Calculated properties

RbIBr2 (R-3m); HSE06; mass density 2.774 g/cm³; mean nearest-neighbour distance 2.909 Å; lattice constant a 5.621 Å; c-axis lattice parameter 24.43 Å; average distance from the Rb site to its 6 nearest neighbors 3.521 Å [experimental value: RbIBr2 (orthorhombic, Pnma): density = 3.84 g/cm³]
HfVCr2N2 (hafnium vanadium chromium nitride) (Amm2); MACE-MPA-0 (machine-learned potential); enthalpy of formation -0.7 eV per atom
ordered InSbS1.5Te1.5 (P2/m), sheared by +3.6% between the [100] and [010] axes; LDA; DOS within ~0.2 eV of E_F 0.240 states/eV per atom
TiFeO3 (titanium iron oxide) (R-3m), at the lattice parameters of TiRuO3; PBEsol+U; calculated E_gap 0.0 eV
AgC2N3 (Pnma), biaxially strained by +3% in the (001) plane, cell otherwise fixed; PBEsol (remark: doubtful); hole effective mass (harmonic mean over directions) 1.155 mₑ
ordered Ti0.25Zr0.75SSe (P3m1), +1% axial strain in the [1-100] direction; vdW-DF; calculated lowest direct bandgap 0.417 eV
InGa2NAsP (Pm); SevenNet-0 (machine-learned potential); B_0 72 GPa
Li2AlGaSe4 (I-4); LDA; calculated E_gap 2.5 eV
CuAlF4 (copper aluminum fluoride) (P-43m), pressurized to 4 GPa; SevenNet-l3i5 (machine-learned potential); atomic volume 13 Å³ per atom
Ga2AlB2N5 (R3m), pressurized to 3 GPa; sX-LDA; calculated E_gap 3.7 eV
Mo-Pt-Co compound MoPt2Co (Cmcm); MN15-L; DOS within ~0.2 eV of E_F 0.954 states/eV per atom; electron spin polarization in an energy window around E_F -17.02 %; max. atomic spin moment m_s 2.076 μ_B
Co-Pt-Sn compound CoPt6Sn (P4/mmm), (001)-plane biaxial strain: +2%; WC; DOS within ~0.2 eV of E_F 1.122 states/eV per atom; electron spin polarization in an energy window around E_F -36.49 %; max. atomic spin moment m_s 2.208 μ_B
Ag2CuAlSe4 (silver copper aluminum selenide) (I-4); r2SCAN; atomic volume 24 Å³ per atom
LuF3 (lutetium fluoride) (Pm-3m); HSE06@PBE; calculated lowest direct bandgap 9.478 eV
HfSe (Cmcm); vdW-DF3-opt2; DOS within ~0.4 eV of E_F 0.334 states/eV per atom
Pb3Hg2Zn3S8 (P3m1); PET-OMat-S (machine-learned potential); enthalpy of formation -0.4 eV per atom